Calculated properties

r²SCAN+rVV10 predicts that BiSbTe (P4/nmm) has a heat of formation of -0.08 eV per atom.
r2SCAN predicts that YScSi2H2 (Amm2) has a density ρ of 3.85 g/cm3, an E_hull (compound itself excluded from the hull) of 30 meV per atom, an energy of cohesion of 4.39 eV per atom and a DOS at the Fermi level of 0.15 per eV per atom.
LDA gives Tc2BeB (Amm2, orthorhombic) a TDDFT reflectance at 58.4 nm of 34.7 %, a TDDFT reflectance at 30.4 nm of 0.84 %, a TD-DFT optical penetration depth δp at λ = 58.4 nm of 5.9 nm and a TD-DFT optical penetration depth δp at λ = 30.4 nm of 13.2 nm.
PET-MAD, quasi-harmonic to first order (on a structure that the potential relaxed and DFT didn't) gives Zr2PN (P6_3/mmc, hexagonal) a mean linear thermal expansivity at 300 K calculated with a machine-learned force field (MLFF) of 8.7 ppm/°C, a linear thermal expansivity α averaged over 300–1000 K with a machine-learned force field of 9.7 ppm/°C, a Grüneisen parameter γ at 300 K (MLIP) of 1.73, an a-axis CTE at 300 K (MLIP) of 9.4 ppm/°C, a linear thermal expansion coefficient along the b axis at 300 K from a machine-learned potential of 9.4 ppm/°C and a thermal expansion coefficient along the c axis at 300 K from a machine-learned potential of 7.3 ppm/°C.